DFT results

Formula & Space group & Case & Functional & Remark & Result \\
\hline
SnZrF$_{6}$ & Fm$\bar{3}$m & positive charge carriers (holes) & HSE06+SOC & - & thermopower at 600 K for a doping level of 1e+18 cm⁻³ 676 μV/K; thermopower at 600 K for a doping level of 1e+19 cm⁻³ 478 μV/K; thermopower at 600 K for a doping level of 1e+20 cm⁻³ 284 μV/K; thermopower at 600 K for a doping level of 1e+21 cm⁻³ 116 μV/K \\
columbite magnesium niobate & - & electrons as charge carriers & HSE06+SOC & The electrons are so heavy that they may hop rather than move in bands, which the calculation assumes & thermopower at 600 K for a doping level of 1e+18 cm⁻³ -814 μV/K; thermopower at 600 K for a doping level of 1e+19 cm⁻³ -616 μV/K; thermopower at 600 K for a doping level of 1e+20 cm⁻³ -418 μV/K; thermopower at 600 K for a doping level of 1e+21 cm⁻³ -222 μV/K \\
potassium auride oxide (K$_{3}$AuO) & Pm$\bar{3}$m & positive charge carriers (holes) & r2SCAN+SOC & The undoped crystal's own electrons and holes change the coefficient by 10 μV/K or more up to 10¹⁹ per cm³ at 600 K and up to 10²⁰ at 900 K, and the second set's often at heavier doping and lower temperature too. Those values, of which some even have their sign reversed, hang on the gap, and on giving electrons and holes the same relaxation time. r2SCAN usually makes a gap too narrow. HSE06 gives these bands a gap of 1.39 eV & thermopower at 600 K for a doping level of 1e+18 cm⁻³ -84 μV/K; thermopower at 600 K for a doping level of 1e+19 cm⁻³ 611 μV/K; thermopower at 600 K for a doping level of 1e+20 cm⁻³ 460 μV/K; thermopower at 600 K for a doping level of 1e+21 cm⁻³ 262 μV/K \\
TbLiGe & P$\bar{6}$2m & electrons as charge carriers & r2SCAN+SOC & The undoped crystal's own electrons and holes change the coefficient by 10 μV/K or more up to 10¹⁹ per cm³ at 300 K, up to 10²⁰ at 600 K and up to 10²⁰ at 900 K, and the second set's often at heavier doping and lower temperature too. Those values hang on the overlap, and on giving electrons and holes the same relaxation time. r2SCAN can close a real gap. In the DFT code and without spin-orbit coupling, HSE06 gives these bands no gap & thermopower at 600 K for a doping level of 1e+18 cm⁻³ -38 μV/K; thermopower at 600 K for a doping level of 1e+19 cm⁻³ -42 μV/K; thermopower at 600 K for a doping level of 1e+20 cm⁻³ -65 μV/K; thermopower at 600 K for a doping level of 1e+21 cm⁻³ -24 μV/K \\
Ag$_{3}$InP$_{2}$O$_{8}$ & C2/m & electrons as charge carriers & HSE06+SOC & - & thermopower at 600 K for a doping level of 1e+18 cm⁻³ -477 μV/K; thermopower at 600 K for a doping level of 1e+19 cm⁻³ -282 μV/K; thermopower at 600 K for a doping level of 1e+20 cm⁻³ -113 μV/K \\
GaCa$_{6}$N$_{5}$ & P6$_{3}$/mcm & positive charge carriers (holes) & r2SCAN+SOC & The undoped crystal's own electrons and holes change the coefficient by 10 μV/K or more up to 10¹⁹ per cm³ at 900 K, and the second set's often at heavier doping and lower temperature too. Those values, of which some even have their sign reversed, hang on the gap, and on giving electrons and holes the same relaxation time. r2SCAN usually makes a gap too narrow. HSE06 gives these bands a gap of 1.63 eV & thermopower at 600 K for a doping level of 1e+18 cm⁻³ 795 μV/K; thermopower at 600 K for a doping level of 1e+19 cm⁻³ 598 μV/K; thermopower at 600 K for a doping level of 1e+20 cm⁻³ 401 μV/K; thermopower at 600 K for a doping level of 1e+21 cm⁻³ 210 μV/K \\
ZnBaCl$_{4}$ & Pbcn & positive charge carriers (holes) & r2SCAN+SOC & - & thermopower at 600 K for a doping level of 1e+18 cm⁻³ 742 μV/K; thermopower at 600 K for a doping level of 1e+19 cm⁻³ 544 μV/K; thermopower at 600 K for a doping level of 1e+20 cm⁻³ 350 μV/K; thermopower at 600 K for a doping level of 1e+21 cm⁻³ 178 μV/K \\
orthorhombic scandium tungstate & - & positive charge carriers (holes) & hybrid DFT (HSE06) & The holes are so heavy that they may hop rather than move in bands, which the calculation assumes & thermopower at 600 K for a doping level of 1e+18 cm⁻³ 793 μV/K; thermopower at 600 K for a doping level of 1e+19 cm⁻³ 594 μV/K; thermopower at 600 K for a doping level of 1e+20 cm⁻³ 396 μV/K; thermopower at 600 K for a doping level of 1e+21 cm⁻³ 203 μV/K \\